Compound; Case; Method; Ta-O distance (bond to the leaving group) [Å]; Magnitude of the imaginary frequency [cm-1]
fourth transition state in the aqueous cleavage of the Ta-O bond of TaO(OH)2-OTaO(OH)2 (a cluster model of Ta2O5) by acetic acid; "3 further explicit waters, etchant at 1 mol/L, a path on which the metal first binds the new group; at this point: Ta-O breaks"; B3LYP-D4/C-PCM; 2.978; 96